DFT results

optB88-vdW//rev-vdW-DF2 gives SiCH3* + H* → CH4* + Si* on an Ni/Si-terminated NiSi(111) slab (remark: not checked against measurements) a ΔE of reaction with adsorbates at infinite separation of 0.63 eV. HSE06-D3(BJ)//r²SCAN+rVV10 gives the reaction MoOF4 → MoOF3* + F* (opening one of the surface's Si-O bonds) on SiOCH, modeled as methylated amorphous SiO2 with 2.8 Si-CH3 and 1.4 OH per nm² (cell footprint 1.45 nm²) (remark: not checked against measurements; one patch of a glass that a learned potential made; the slab may have a lower form) an adsorbed-product state energy with respect to the isolated reactants of -0.08 eV. RPBE//rev-vdW-DF2 predicts that B2* → 2 B* on Ru(0001) (remark: not checked against measurements) has a ΔE of reaction with adsorbates at infinite separation of 0.15 eV. RPBE//r²SCAN+rVV10 predicts that the etch step *AlF2 + HF(g) → *AlF2-F + H (on 1 N) (HF splitting its H-F bond) on AlN(0001), with three F for every four top Al atoms (computational cell spanning 1.00 nm² in the surface plane) (remark: not checked against measurements; other bonds change too; the polar slab has an unscreened field; the product isn't quite the equation's) has an energy change on forming the product from the separated reactants of -0.45 eV. RPBE//rev-vdW-DF2 predicts that the reaction Rh(CH3C(O)CC(CH3)O)(acac)* → Rh(acac)* + CH3C(O)CC(CH3)O* on Al/Rh-terminated RhAl(110) (acac: acetylacetonate) (remark: this method puts whole depositions too far uphill) has a ΔE of reaction with adsorbates at infinite separation of 0.06 eV. optB88-vdW//r²SCAN+rVV10 gives the reaction O-H* + MoCl5 → O-MoCl4* + HCl on amorphous Al2O3 surface with an OH density of 7.2 nm⁻² (cell footprint 1.11 nm²) (remark: not checked against measurements; one patch of a glass that a learned potential made; the slab has a lower form) an energy of the separated products relative to the separated reactants, with surface annealing of -1.60 eV. rev-vdW-DF2 predicts that the surface reaction Rh(CH3)(CO)2* + H* ⟶ Rh(CO)2* + CH4* on the Rh(111) slab (remark: this method puts whole depositions too far uphill) has a ΔE of reaction with adsorbates at infinite separation of -0.08 eV. r²SCAN+rVV10 predicts that the reaction P-O + H2 → P-H + H-O of one molecule with one P-O bond in Si32P4O74 model of phosphosilicate glass with one phosphorus atom per eight silicon atoms (site selected as typical, P–O distance 1.59 Å, first shell of 4 O for the attacked P and 2 P for the leaving O, P–O–P = 133°) (remark: this method missed its lab check on reaction energies; the glass is a bond-switching model) has an energy of reaction from the separated gas molecule and glass, negative when energetically favored of 0.60 eV. r²SCAN+rVV10//rev-vdW-DF2 predicts that dissociation of adsorbed CH2C into adsorbed CHC and an adsorbed H atom on Si-terminated PtSi(011) (axes b < a < c) (remark: not checked against measurements; the surface itself rearranges) has a ΔE of reaction with adsorbates at infinite separation of -0.32 eV. ωB97M-V//r²SCAN+rVV10 with a CCSD(T) cluster correction predicts that the etch step (*Si)SiHF2 → *SiH + SiF2(g) (SiF2 leaving) on Si(111) with one H bonded to every outermost Si atom (simulation cell with a 1.15 nm² cross-section parallel to the surface) (remark: not checked against measurements) has a ΔE_rxn before desorption of the products of 1.52 eV. r²SCAN+rVV10//rev-vdW-DF2 predicts that Al(Me-amd)I2* → AlI2* + Me-amd* on Al/Ni-terminated NiAl(110) (Me-amd: N,N'-dimethylacetamidinate) (remark: this method puts whole depositions too far uphill) has a ΔE of reaction with adsorbates at infinite separation of 0.33 eV. HSE06-D3(BJ)//r²SCAN+rVV10 predicts that the etch step F(g) → F (on its neighbour Si), with none of the surface's bonds parted (the first reaction of F• near the Ge-Si back bond of (*Si)2(*SiF)GeF) on Si0.5Ge0.5(100)-2×1 capped with one F per dimer atom (at a site where one Si atom starts bonded to Si at 2.35, Ge at 2.39, Ge at 2.40, Ge at 2.40 Å, 1.22 nm² cell) (remark: not checked against measurements; its electronic state is in doubt; one random arrangement of the alloy) has an energy of the product relative to the separated reactants of -3.20 eV. optB88-vdW//rev-vdW-DF2 predicts that the surface reaction CHCHC(O)CHCHC* + O* ⟶ CCHCHC(O)CHC* + OH* on the Mo(110) slab (remark: not checked against measurements) has a ΔE of reaction with adsorbates at infinite separation of 0.90 eV. HSE06-D3(BJ)//r²SCAN+rVV10 predicts that the reaction MoOCl4 → MoOCl3* + Cl* on amorphous TiO2 surface with an OH density of 4.1 nm⁻² (cell footprint 1.46 nm²) (remark: not checked against measurements; one patch of a glass that a learned potential made) has an adsorbed-product state energy with respect to the isolated reactants of -1.74 eV. RPBE//r²SCAN+rVV10 predicts that the reaction Cl* + H* → HCl(g) (recombinative desorption) at neighbouring atoms of two dimers in one row (Si-Cl and Si-H) on Si (001) (2x1, otherwise H-covered, dimer partner of first atom: 1 Sn) (cell cross-section 2.36 nm² parallel to the surface) (remark: not checked against measurements) has a reaction energy to the separated products of 2.73 eV. PBE0-D3(BJ) on r²SCAN+rVV10 geometries predicts that the reaction Si-N + HCl → Si-Cl + H-N of one molecule with one Si-N bond in amorphous hydrogenated silicon carbonitride (a-SiCN:H) containing 39 at.% hydrogen (Si36N22C28H54 model) (single representative site, d(Si–N) = 1.77 Å, attacked Si coordination: 1 N + 3 C, leaving N coordination: 3 Si, ∠Si–N–Si = 113° and 119° to the breaking bond) (remark: the same calculation in r2SCAN+rVV10 missed its lab check on reaction energies; the glass is a bond-switching model) has an energy of reaction from the separated gas molecule and glass, negative when energetically favored of 0.70 eV.